DFT results

Formula & Symmetry & Method & Bulk modulus B [GPa] \\
\hline
SnCdMg$_6$ & No. 123 & SevenNet-0 (machine-learned potential) & 39 \\